DFT results

| Compound | Symmetry | Case | Theory | Remark | Specific surface energy [J/m2] |
|---|---|---|---|---|---|
| monoclinic GeSi2Sn | Cm | (010) face, d_slab = 7.7 Å | GGA-PBEsol | - | 0.78 |
| orthorhombic Mo2NbTi | Imm2 | (010) face, d_slab = 8.8 Å | GGA-PBE | doubtful: it includes the strain energy of another functional's geometry | 2.37 |